Relaxed structures from a DFT study of C on O's site next to interstitial H in In2O3 (Ia-3)

They can include metastable forms and reference structures, such as a clean host or a free molecule. Learned potentials proposed many of the starting structures, and made any amorphous part.

A periodic cell (CHIn64O95, charge +1), relaxed in HSE06:
161
Lattice="0 -10.157 -10.157 0 -10.157 10.157 -10.157 0 10.157" pbc="T T T"
In -2.162 -10.163 -7.645
In -0.009 -7.594 -7.262
O -0.972 -11.588 -6.43
O -1.425 -8.812 -6.05
In -2.536 -12.342 -5.098
In -0.006 -10.152 -5.087
In -0.013 -5.082 -5.068
O -1.421 -13.88 -4.121
O -3.668 -8.811 -4.095
O -4.099 -11.593 -3.755
O -1.342 -11.116 -3.667
O -0.981 -6.502 -3.729
In -0.002 -12.673 -2.895
In -2.224 -15.193 -2.57
In -2.891 -10.161 -2.555
In -2.202 -5.081 -2.535
In -0.091 -17.685 -2.267
In -5.049 -12.759 -2.231
In -0.01 -7.627 -2.2
O -6.373 -11.256 -1.468
O -3.744 -14.278 -1.417
O -1.01 -13.765 -1.359
O -1.373 -9.181 -1.42
O -4.162 -8.757 -1.33
O -0.96 -3.677 -1.34
H -7.473 -8.969 -1.202
O -1.459 -16.534 -0.998
O -3.631 -11.516 -0.996
O -1.441 -6.431 -0.967
C -7.952 -8.966 -0.206
In -0.083 -15.142 -0.006
In -2.564 -13.03 0.02
In -7.598 -12.437 0.007
In -5.069 -10.268 -0.02
In -0.023 -10.147 -0.005
In -2.579 -7.964 -0.017
In -0.001 -5.114 0
In -2.498 -2.842 -0.014
In -9.95 -10.095 0.071
O -6.851 -9.23 0.733
O -1.347 -1.306 0.933
O -3.64 -16.593 0.976
O -1.445 -11.474 0.978
O -3.676 -6.411 0.969
O -4.108 -13.852 1.343
O -6.015 -11.675 1.344
O -4.094 -3.636 1.331
O -0.941 -18.867 1.357
O -1.368 -14.213 1.442
O -3.851 -9.177 1.414
O -1.04 -8.73 1.355
O -6.43 -6.092 1.45
O -1.349 -4.106 1.406
O -8.78 -11.3 1.501
In -0.008 -12.656 2.204
In -5.052 -7.577 2.22
In -0.013 -2.583 2.194
In -2.886 -15.245 2.545
In -2.225 -10.146 2.54
In -2.88 -5.052 2.532
In -7.308 -10.283 2.589
In -5.066 -12.741 2.895
In -0.011 -7.627 2.89
In -5.074 -2.523 2.869
O -3.737 -11.128 3.649
O -8.818 -9.194 3.645
O -6.07 -8.767 3.618
O -1.352 -6.043 3.634
O -6.421 -4.111 3.627
O -3.725 -0.962 3.632
O -4.11 -16.666 3.741
O -1.355 -16.197 3.675
O -6.426 -14.293 3.669
O -9.179 -13.836 3.726
O -0.988 -11.56 3.746
O -4.108 -6.484 3.736
O -3.654 -13.897 4.118
O -6.471 -11.527 4.133
O -1.422 -8.807 4.124
O -8.742 -6.423 4.108
O -3.665 -3.729 4.097
In -2.545 -17.437 5.086
In -5.073 -15.248 5.083
In -7.622 -13.049 5.072
In -2.539 -12.352 5.085
In -5.059 -10.159 5.068
In -0.023 -10.153 5.1
In -7.621 -7.971 5.052
In -2.556 -7.259 5.057
In -5.085 -5.074 5.07
In -0.006 -5.059 5.05
In -7.612 -2.914 5.051
In -5.054 0.001 5.054
O -8.733 -11.494 6.034
O -3.645 -8.809 6.037
O -6.493 -6.44 6.024
O -6.503 -16.593 6.062
O -1.425 -13.888 6.056
O -6.034 -13.8 6.414
O -4.081 -11.559 6.424
O -6.414 -9.19 6.449
O -9.181 -8.733 6.416
O -1 -6.472 6.365
O -6.06 -3.678 6.399
O -6.412 -19.381 6.482
O -3.744 -16.213 6.513
O -8.818 -14.248 6.485
O -1.326 -11.121 6.523
O -3.743 -6.04 6.486
O -8.81 -4.126 6.491
In -5.095 -17.771 7.293
In -0.005 -12.728 7.282
In -5.065 -7.629 7.261
In -7.261 -15.184 7.58
In -7.961 -10.149 7.602
In -2.83 -10.139 7.637
In -7.28 -5.117 7.608
In -5.067 -12.666 7.955
O -8.914 -16.141 8.645
O -3.718 -14.222 8.726
O -6.408 -11.096 8.722
O -8.819 -6.077 8.731
O -6.043 -16.548 8.801
O -9.188 -11.565 8.808
O -1.192 -9.142 8.758
O -4.033 -8.73 8.799
O -6.047 -6.548 8.802
O -9.129 -1.451 8.778
O -6.504 -13.862 9.19
O -3.633 -11.474 9.184
O -8.753 -8.825 9.184
O -6.496 -3.806 9.169
In -5.044 -15.186 10.138
In -7.728 -17.056 10.157
In -7.619 -12.313 10.152
In -5.06 -10.145 10.155
In -2.496 -7.961 10.172
In -7.619 -7.297 10.153
In -5.078 -5.117 10.153
O -8.742 -13.845 11.111
O -6.489 -8.824 11.125
O -8.731 -3.817 11.114
O -9.296 -16.475 11.546
O -6.053 -11.566 11.495
O -9.188 -6.549 11.507
O -8.83 -11.085 11.589
O -3.713 -9.189 11.568
O -6.418 -6.076 11.575
In -5.067 -7.63 12.351
In -8.003 -15.186 12.723
In -7.275 -10.151 12.708
In -7.955 -5.114 12.696
O -9.209 -13.8 13.896
O -8.82 -9.191 13.885
O -6.055 -8.737 13.889
O -6.494 -11.507 14.265
O -8.748 -6.443 14.286
In -7.614 -7.972 15.262
O -8.766 -11.549 16.133
O -9.131 -8.78 16.769
In -7.877 -10.38 17.647

A periodic cell (CHIn64O95, charge -1), relaxed in HSE06:
161
Lattice="0 -10.157 -10.157 0 -10.157 10.157 -10.157 0 10.157" pbc="T T T"
In -2.199 -10.148 -7.622
In -0.003 -7.612 -7.288
O -0.977 -11.577 -6.429
O -1.417 -8.81 -6.037
In -2.532 -12.354 -5.082
O -1.418 -13.895 -4.11
O -3.651 -8.814 -4.11
O -4.097 -11.586 -3.744
O -1.338 -11.126 -3.664
O -0.972 -6.499 -3.734
In 0.001 -12.695 -2.893
In -2.176 -15.249 -2.53
In -2.883 -10.159 -2.546
In -2.203 -5.087 -2.542
In -5.064 -12.709 -2.197
In -0.004 -7.62 -2.199
O -3.728 -14.274 -1.421
O -6.379 -11.182 -1.432
O -1.344 -9.191 -1.428
O -0.996 -3.691 -1.35
O -0.976 -13.797 -1.346
O -4.113 -8.74 -1.349
O -1.41 -16.576 -0.957
O -3.63 -11.501 -0.974
O -1.425 -6.435 -0.971
H -7.97 -9.469 -0.213
In -0.001 -15.216 -0.001
In -2.535 -13.04 0
In -7.62 -12.381 -0.007
In -5.07 -10.172 0
In 0.001 -10.156 -0.007
In -2.54 -7.97 -0.002
In -5.067 -5.069 -0.002
In -0.003 -5.083 -0.004
In -2.533 -2.881 -0.008
O -3.661 -16.581 0.966
O -1.411 -11.501 0.971
O -6.413 -8.824 1.039
O -3.65 -6.421 0.976
O -1.418 -1.337 0.96
O -4.103 -13.822 1.342
O -6.038 -11.601 1.336
O -0.957 -8.737 1.336
O -4.1 -3.654 1.343
O -1.028 -18.878 1.371
O -1.345 -14.253 1.427
O -3.7 -9.195 1.414
O -6.425 -6.041 1.408
O -1.343 -4.103 1.422
O -8.795 -11.181 1.465
In -5.059 -7.625 2.205
In -2.882 -15.238 2.536
In -7.264 -10.164 2.54
In -2.182 -10.158 2.538
In -2.876 -5.079 2.541
In -5.072 -12.699 2.88
In -5.078 -2.54 2.879
O -8.811 -9.179 3.648
O -3.732 -0.972 3.65
O -4.108 -16.657 3.728
O -1.348 -16.202 3.663
O -6.42 -14.266 3.652
O -9.19 -13.82 3.736
O -0.962 -11.573 3.735
O -3.728 -11.13 3.657
O -4.098 -6.498 3.738
O -1.338 -6.049 3.663
O -6.418 -4.111 3.657
O -6.041 -8.729 3.763
O -3.655 -13.892 4.108
O -6.489 -11.502 4.107
O -1.427 -8.81 4.098
O -8.737 -6.421 4.118
O -3.655 -3.734 4.104
In -2.539 -17.43 5.078
In -10.148 -15.247 5.089
In -5.079 -15.238 5.073
In -7.619 -13.037 5.064
In -2.532 -12.351 5.077
In -10.155 -10.153 5.067
In -5.076 -10.155 5.077
In -7.618 -7.962 5.075
In -2.521 -7.271 5.095
In -10.155 -5.081 5.076
In -5.073 -5.08 5.079
In -7.613 -2.877 5.082
O -6.502 -16.577 6.037
O -1.417 -13.896 6.044
O -8.734 -11.492 6.036
O -3.661 -8.81 6.042
O -6.496 -6.421 6.047
O -6.403 -19.352 6.45
O -6.043 -13.806 6.413
O -4.109 -11.576 6.418
O -9.188 -8.734 6.417
O -0.958 -6.501 6.446
O -6.043 -3.661 6.418
O -3.737 -16.21 6.492
O -8.805 -14.244 6.478
O -1.343 -11.137 6.495
O -6.425 -9.188 6.501
O -3.73 -6.049 6.502
O -8.806 -4.115 6.487
In -5.095 -17.782 7.27
In -5.083 -7.618 7.268
In -7.266 -15.215 7.608
In -7.966 -10.155 7.61
In -2.896 -10.155 7.607
In -7.272 -5.08 7.616
In -10.098 -17.802 8.005
In -5.079 -12.692 7.961
O -8.832 -16.104 8.71
O -3.736 -14.259 8.73
O -6.427 -11.122 8.729
O -1.406 -9.168 8.708
O -8.818 -6.052 8.726
O -6.013 -16.603 8.791
O -9.187 -11.575 8.802
O -4.141 -8.735 8.81
O -6.055 -6.507 8.809
O -9.194 -1.57 8.84
O -6.491 -13.871 9.187
O -3.663 -11.502 9.184
O -8.739 -8.813 9.177
O -6.493 -3.766 9.187
C -8.609 -19.06 9.259
In -7.607 -17.373 10.144
In -5.086 -10.154 10.15
In -0.022 -10.163 10.136
In -2.547 -7.962 10.144
In -7.618 -12.344 10.15
In -7.623 -7.274 10.151
In -5.077 -5.086 10.153
O -8.732 -13.867 11.132
O -6.511 -8.814 11.116
O -8.733 -3.77 11.13
O -9.206 -16.591 11.533
O -6.047 -11.578 11.496
O -9.191 -6.511 11.49
O -8.809 -11.119 11.565
O -3.756 -9.193 11.573
O -6.423 -6.055 11.575
In -5.081 -7.62 12.342
In -10.149 -12.688 12.351
In -10.147 -2.542 12.351
In -7.966 -15.225 12.699
In -7.271 -10.155 12.686
In -7.963 -5.083 12.691
In -10.153 -7.622 13.036
O -8.814 -9.192 13.787
O -9.184 -13.804 13.896
O -6.047 -8.737 13.873
O -8.731 -6.419 14.248
O -6.495 -11.506 14.255
In -5.07 -10.158 15.222
In -10.156 -10.145 15.24
In -7.621 -7.964 15.222
O -8.724 -11.487 16.209
O -9.223 -8.679 16.497
In -10.152 -12.713 17.432
In -7.945 -10.152 17.765
